First-principles data

Crystal, Symmetry, Functional, Lowest optical phonon frequency at Γ (imaginary shown as negative) [cm-1]
Li2MgSnSe2Te2, C2, DFT (PBEsol), 46.89
HfAu4, I4/m, DFT (r2SCAN), 71.34